DFT results

With r2SCAN+D3(BJ), we obtain for PtZrSe₃Te [P3m1] an electronic density of states near the Fermi level (within about 0.2 eV) of 0.142 states/eV per atom.

With r2SCAN+SOC, we obtain for cubic BaFeO3 [Pm-3m] (at 6 GPa) an electronic density of states near the Fermi level (within about 0.2 eV) of 0.155 states/eV per atom, a largest atomic spin magnetic moment of 3.390 Bohr magnetons and a largest orbital moment magnitude on any atom of 0.016 Bohr magnetons.

Calculations on HfWGa4 [F-43m] with DFT-PBEsol yield an electronic density of states near the Fermi level (within about 0.2 eV) of 0.653 states/eV per atom, a Voigt–Reuss–Hill shear modulus of 27.10 GPa, an aggregate Young's modulus Y (VRH) of 76.41 GPa, a C11 of 176.9 GPa, a C12 of 122.8 GPa and a C44 of 27.16 GPa.

With DFT-r2SCAN, we obtain for Lu₃MgO [Pm3̄m] (keeping the MgLa₃O lattice) an electronic density of states near the Fermi level (within about 0.2 eV) of 0.706 states/eV per atom, a ħω_p (directional average) of 3.327 eV and a product of resistivity and electron mean free path, averaged over directions of 19.30 10⁻¹⁶ Ω m².